{"compound": "fluorite ThO₂(111)/rhombohedral TlErS₂(0001) stack", "method": "r2SCAN+rVV10 with HSE06 band edges", "remark": "4f levels left out", "valence-band offset (ThO₂ minus TlErS₂) [eV]": -2.56, "conduction-band offset (ThO₂ minus TlErS₂) [eV]": 1.66}